DFT results

Ca4Ir3O10 (P21/c) by r²SCAN => B_0 109 GPa
ScNi₄P₂ (P4₂/mnm) by r²SCAN => B_0 194 GPa
Zr3PbO (Cmcm) by r²SCAN => B_0 136 GPa
chalcopyrite CdSnSb₂ by r2SCAN+rVV10 => B_0 45 GPa
ScGa₂ (Imma) by r2SCAN+rVV10 => B_0 93 GPa
Ni2Zn11 (I-43m) by PBEsol => B_0 120 GPa
wurtzite-stannite Cu₂CdSiSe₄ by PBEsol => B_0 69 GPa
FeCoB (Ima2) by r²SCAN => B_0 259 GPa
Cr₂B (I4/mcm) by r²SCAN => B_0 314 GPa
Hf₂ZrC₃ (P3̄m1) by r²SCAN => B_0 240 GPa
La4AgTe3 (P2/c) by r2SCAN+rVV10 => B_0 57 GPa
SnNbO₄ (Cm) by r²SCAN => B_0 157 GPa